Calculated properties

Crystal, Case, Functional, Remark, Enthalpy relative to the separated reactants at 298 K [kJ mol⁻¹]
reactant complex of the gas-phase oxidative addition Ir(hfac)(CO) + HCl → IrH(hfac)Cl(CO), singlet; hfac: hexafluoroacetylacetonate, PBE0-D3(BJ)//ωB97X-D3(BJ), not checked against measurements, -114.1